First-principles data

At the PBEsol level, CoNi5Cu4 (P4/mmm) (-2.4% uniaxial strain along [100], other dimensions held) (remark: doubtful: the average over energy may be far from the value at the Fermi level itself, and can even change the other way) shows a density of states within about 0.2 eV of the Fermi level of 1.052 states/eV per atom. At the PBEsol level, InLiZn (C2/m) shows a density of states within about 0.2 eV of the Fermi level of 0.226 states/eV per atom. According to HSE06, ZrRu5Si4 (P4/mmm) (+2.25% shear strain between [001] and [100]) has a density of states within about 0.2 eV of the Fermi level of 0.276 states/eV per atom, an energy relative to the unstrained cell of -0.394 meV/atom and a shear stress of 0.179 GPa. At the PBEsol level, CaInPtSn (Cmc21) (P = 2 GPa) shows a density of states within about 0.2 eV of the Fermi level of 0.338 states/eV per atom, a shear modulus (Hill average) of 40.17 GPa, a Young's modulus (Hill average) of 104.7 GPa, a Poisson's ratio (Hill average) of 0.302, a longitudinal speed of sound in a polycrystal of 3.968 km/s and a transverse speed of sound in a polycrystal of 2.112 km/s. According to BEEF-vdW, V6CuCo (Pm-3) (remark: doubtful: the average over energy may be far from the value at the Fermi level itself, and can even change the other way) has a density of states within about 0.2 eV of the Fermi level of 1.141 states/eV per atom. According to HSE06, NiSi2Ti2 (P4/mbm) (constrained to the Ti2IrSi2 lattice) has a density of states within about 0.2 eV of the Fermi level of 0.360 states/eV per atom. At the vdW-DF3-opt1 level, Ag2CuSe (C2/m) shows a density of states within about 0.2 eV of the Fermi level of 0.245 states/eV per atom. At the PBEsol level, Ni2RhZr5 (P-4m2) shows a density of states within about 0.2 eV of the Fermi level of 0.912 states/eV per atom. At the WC level, Ni2O6Y (P-31m) shows a density of states within about 0.2 eV of the Fermi level of 0.773 states/eV per atom, a spin polarisation near the Fermi level of -31.29 % and a largest spin moment on one atom of 0.102 μB. At the AM05 level, Mn2Rh3Sb (P-3m1) ((0001) plane strained biaxially by +3%) shows a density of states within about 0.2 eV of the Fermi level of 0.598 states/eV per atom, a spin polarisation near the Fermi level of -2.75 % and a largest spin moment on one atom of 3.747 μB. According to LDA, Ag3Pt (Pm-3m) has a density of states within about 0.2 eV of the Fermi level of 0.340 states/eV per atom and a mean Fermi velocity of 8.476 10⁵ m/s. According to r2SCAN, pentacopper silicide (Amm2) has a density of states within about 0.2 eV of the Fermi level of 0.250 states/eV per atom. At the WC level, a sheet of MoReTe4 shows a density of states within about 0.2 eV of the Fermi level of 0.367 states/eV per atom. At the r2SCAN level, CsCl-type RuV shows a density of states within about 0.2 eV of the Fermi level of 1.559 states/eV per atom and a mean Fermi velocity of 3.192 10⁵ m/s. At the r²SCAN+SOC level, Al2C3Zr5 (R-3m) shows a density of states within about 0.2 eV of the Fermi level of 0.276 states/eV per atom. At the r²SCAN+SOC level, Co4NiRu (P-6m2) shows a density of states within about 0.2 eV of the Fermi level of 0.777 states/eV per atom, a largest spin moment on one atom of 1.893 μB and a largest orbital moment on one atom, in size of 0.079 μB.